compound & space group & method & result \\
\hline
Pd₃Sn & Pmmn & r²SCAN & distance between the nearest palladium and tin atoms 2.79 Å; dNN(Pd–Pd) 2.80 Å \\
Ba₂MoO₆Sr & I4/m & r²SCAN & heat of formation -2.87 eV per atom \\
Ge₂RhY & R-3m & r²SCAN & Ge 4p PDOS per atom integrated over occupied states 2.8; normalized first moment of the occupied Ge 4p projected density of states about EF -3.37 eV \\
La₂PdPtSn₄ & Pm & r²SCAN & ħω_p 3.87 eV; rms electron group velocity at EF 6.20 ×10⁵ m/s; ρλ 21.5 ×10⁻¹⁶ Ω m²; ωp,min 2.83 eV; ħω_p (max) 4.34 eV; ρλ product along the best axis 17.7 ×10⁻¹⁶ Ω m² \\
Ag3Al7 & P-1 & r²SCAN & electronic density of states at the Fermi level N(EF) 0.31 per eV per atom \\
OSb₂Y₂ & C2/m & r²SCAN+rVV10 & resistivity–mean free path product along the worst axis 308 ×10⁻¹⁶ Ω m² \\
ClI₂N₃Sr₆ & P-3m1 & r²SCAN+rVV10 shifted to the HSE06 gap & photon energy at which the direct absorption coefficient reaches 1 μm⁻¹ 2.89 eV; calculated E_onset − Eg 0.03 eV; photon energy at which the direct absorption coefficient reaches 10 μm⁻¹ 3.62 eV; absorption coefficient at 589 nm from direct transitions 0.00 per μm; theoretical maximum power conversion efficiency of a 0.5 μm thick solar cell from direct absorption 5.8 % \\
CaCuIn₃ & I4mm & r²SCAN & interband imaginary permittivity ε″ at 0.5 eV 23; interband imaginary permittivity ε″ at 0.75 eV 21; interband imaginary permittivity ε″ at 1 eV 16; interband imaginary permittivity ε″ at 1.25 eV 15; interband imaginary permittivity ε″ at 1.5 eV 19; interband imaginary permittivity ε″ at 2 eV 24 \\
BaIr3Sn2 & P6/mmm & r²SCAN & electronic density of states at the Fermi level N(EF) 0.31 per eV per atom \\
C₂GaHf₄P & P-6m2 & r²SCAN & zz component of the P electric-field-gradient tensor in its principal axis system 0.00 ×10²¹ V/m² \\
FeTa₃Zr₂ & R-3m & r²SCAN & magnetization M 0.00 μ_B/atom \\
Cl₂GeLaY & P3m1 & r²SCAN+rVV10 & zz component of the La electric-field-gradient tensor in its principal axis system 3.44 ×10²¹ V/m²; EFG asymmetry (La) 0.00; magnitude of e²qQ/h at the La site 17.1 MHz; highest ν_NQR(La) 3.67 MHz; zz component of the Y electric-field-gradient tensor in its principal axis system 2.74 ×10²¹ V/m²; EFG asymmetry (Y) 0.00 \\
Cr₂MgO₁₆P₄Sb₂ & P-1 & r²SCAN+U & bulk modulus B 58 GPa \\
CuNi3Se8 & C2/m & r²SCAN & average volume per atom 18.7 Å³/atom \\
Sc2Mo2Ge2C & C2/m & r²SCAN & interband imaginary permittivity ε″ at 0.5 eV 45; interband imaginary permittivity ε″ at 0.75 eV 31; interband imaginary permittivity ε″ at 1 eV 27; interband imaginary permittivity ε″ at 1.25 eV 24; interband imaginary permittivity ε″ at 1.5 eV 21; interband imaginary permittivity ε″ at 2 eV 19 \\
CrO₈Sr₄Ta & Cmmm & r²SCAN+U & magnetization M 0.00 μ_B/atom \\
SrAgScSe3 & P21/m & HSE & calculated smallest valence-to-conduction band separation at the same k-point 1.55 eV; calculated Eg^SOC 1.40 eV \\
Ba4Mn3TiO12 & R-3m & r²SCAN+U & Pugh's ratio B/G 1.80; longitudinal speed of sound 6.19 km s⁻¹; shear-wave speed cs 3.50 km s⁻¹; average sound velocity 3.89 km s⁻¹; Debye characteristic temperature 494 K; glass limit of κ_lat 1.3 W/m·K \\
Cl₆KNiSc & P312 & HSE & calculated energy band gap 4.58 eV \\
Ga₄Ir₂Rh & I4/mmm & r²SCAN & Rh 4d PDOS at EF (states/eV/Rh atom) 0.49; Ir 5d PDOS at EF (states/eV/Ir atom) 0.45; Ga 4s PDOS at EF (states/eV/Ga atom) 0.068; Ga 4p PDOS at EF (states/eV/Ga atom) 0.22 \\
GeS₃Te₂Y₆ & C2/m & HSE & calculated Eg^SOC 0.00 eV \\
ScHf3Ni4 & Pm & r²SCAN & ⟨ε2^inter⟩ (800–2500 nm) 41 \\
RbGd2CuS4 & Cmcm & r²SCAN & VBM-referenced center of mass of the occupied Cu 3d partial DOS -1.74 eV; S 3p PDOS per atom integrated over occupied states 4.8; VBM-referenced center of mass of the occupied S 3p partial DOS -2.82 eV \\
Se₄Sr₂Zr & Pbam & r²SCAN+rVV10 & average volume per atom 28.1 Å³/atom \\